formula & symmetry & case & method & calculated lowest direct bandgap [eV] & lab value \\
\hline
ordered Ga₀.₅In₁.₅O₃ & R3̄ & - & HSE06@PBE & 2.693 & - \\
Mg₅ZnO₆ & P3̄m1 & - & HSE06@PBE & 5.680 & - \\
ordered CdS₀.₇₅Se₀.₂₅ & P4̄3m & uniaxial [110] strain of -2% & HSE06@PBE & 1.635 & - \\
LiBS₂ & P3m1 & uniaxial [0001] strain of -1% & PBEsol & 1.319 & - \\
Sn2GeSi5 & Cmm2 & - & HSEsol & 0.655 & - \\
ordered Zr₀.₅Ti₀.₅S₂ & P3̄m1 & shear strain of +1.8% between the [0001] and [11̄00] directions & r²SCAN & 0.560 & - \\
wurtzite MgTe & - & under 3 GPa pressure & r2SCAN0 & 4.590 & MgTe (β, wurtzite, P63mc) at ambient pressure: band gap = 3.49 eV (direct) \\
Pb₃ZrTi₂O₉ & P4mm & uniaxial [110] strain of +3% & r2SCAN0 & 4.814 & - \\
Pb2Bi2Se5 & P-3m1 & - & HSE06 & 0.846 & - \\
Mo4SeTe7 & P3m1 & +1% uniaxial strain along [1-100], other dimensions held & HSE06@PBE & 1.064 & - \\
Li2TaNbO6 & Amm2 & at 20 GPa & PBE & 3.424 & - \\
ordered Cd₀.₅Hg₀.₅S & R3m & under biaxial strain of +2.4% in the (0001) plane & HSE06@PBE & 0.748 & - \\